Calculated properties

Cu2O(111) (clean surface), surface Cu atom (bonded to O, and to S of the adsorbate; 0.6 Å below the adsorbate-free surface's top heavy atom) beside intact adsorbed EtSH, 0.81 nm⁻² coverage; HSE06 ΔSCF on r2SCAN+rVV10 geometries (remark: its lab check passed, but had no case like this; another termination may be more stable; the surface is metastable, as it has a lower form; its calibration, in a metal, may not carry over; less sure for a transition metal in a compound); core-level Cu 2p3/2 binding energy (from the vacuum level of the adsorbate-free surface, calibrated to one measured line) 938.28 eV
clean Cu(111), surface Cu atom (bonded to H and 9 Cu; level with the adsorbate-free surface's top heavy atom; one of 2 alike) beside the adsorbed product of the step AlHMe2 → AlMe2* + H*, 1.14 nm⁻² coverage; r2SCAN ΔSCF on r2SCAN+rVV10 geometries (remark: its lab check passed, but had no case like this; the product may have lower forms); core-level Cu 2p3/2 binding energy (from the Fermi level, calibrated to one measured line) 932.69 eV; core-level Cu 2p3/2 binding-energy shift (relative to the substrate's own line) -0.12 eV; initial-state part of the Cu 2p3/2 shift (relative to the substrate's own line) -0.19 eV; final-state (screening) part of the Cu 2p3/2 shift (relative to the substrate's own line) 0.07 eV